Compound; Space group; Case; Functional; Remark; Result
4H-SiC; P63mc; P on C's site next to P on Si's site, 4H polytype, charge +1, spin 1/2, on the hexagonal site of C and the quasi-cubic site of Si, about Cs symmetry, nucleus: C with 1 P at 1.79 Å and 3 Si at 1.90 to 1.93 Å, 1.79 Å from the atom with the most spin, mean of 2 alike; r2SCAN on HSE06 geometries; this charge is never the stable one; Voronoi atomic spin population ρ 0.031 electrons
anatase (TiO2); -; (F_{O}–Al_{Ti}) defect complex, charge +1, spin 1/2, about C1 symmetry, nucleus: Al with 5 O at 1.84 to 1.94 Å and 1 F at 1.90 Å, part of the defect, 1.94 Å from the atom with the most spin; hybrid DFT (HSE06); a lower, rearranged state exists; "Voronoi atomic spin population ρ -0.005 electrons; PAW-sphere s spin population of the atom -0.002 electrons; p contribution to the site's PAW-sphere spin magnetisation -0.004 electrons; d-orbital spin population in the atom's PAW sphere -0.001 electrons"
Si-I; -; (O_{i}–Se_{Si}) defect complex, charge +1, spin 1/2, about Cs symmetry, nucleus: Se with 4 Si at 2.43 to 2.59 Å, part of the defect, 2.59 Å from the atom with the most spin; DD-PBE0 on HSE06 geometries; probably depends on the cell's size; Voronoi atomic spin population ρ 0.033 electrons
monoclinic ZrO2; P21/c; Hf on Zr's site next to Ta on Zr's site, charge 0, spin 1/2, about C1 symmetry, nucleus: Ta with 7 O at 2.01 to 2.24 Å, part of the defect and with the most spin; DD-PBE0 on HSE06 geometries; -; Voronoi atomic spin population ρ 0.642 electrons
zinc-blende GaP; F-43m; Cr on Ga's site, charge -2, spin 5/2, about Td symmetry, nucleus: Ga with 4 P at 2.31 to 2.38 Å, 3.83 Å from the atom with the most spin, mean of 12 alike; DD-PBE0 on HSE06 geometries; -; Voronoi atomic spin population ρ 0.028 electrons
alpha-quartz SiO2; P3221; Hf on Si's site next to Mg on Si's site, charge -1, spin 1/2, about C1 symmetry, nucleus: Si with 4 O at 1.58 to 1.64 Å, 3.32 Å from the atom with the most spin; hybrid DFT (HSE06); HSE06, which gave the structure, may spread the hole too far; "Voronoi atomic spin population ρ 0.001 electrons; PAW-sphere s spin population of the atom -0.001 electrons; p contribution to the site's PAW-sphere spin magnetisation -0.001 electrons; d-orbital spin population in the atom's PAW sphere 0.003 electrons"
Hf1 O4 Zr1; Pc; (O_{i}–Ta_{Hf}) defect complex, polar orthorhombic phase, Hf and Zr in alternate (001) planes, charge -2, spin 1/2, about C1 symmetry, nucleus: Ta with 8 O at 2.00 to 2.65 Å, part of the defect and with the most spin; DD-PBE0 on HSE06 geometries; -; Voronoi atomic spin population ρ 0.671 electrons
Hf1 O2; Pca2_1; point defect Sc_{Hf}, charge +1, spin 1, about C1 symmetry, nucleus: Sc with 7 O at 2.08 to 2.28 Å, part of the defect, 2.15 Å from the atom with the most spin; PBEsol on HSE06 geometries; "a lower, rearranged state exists; the electron may be partly the host's own"; Voronoi atomic spin population ρ -0.017 electrons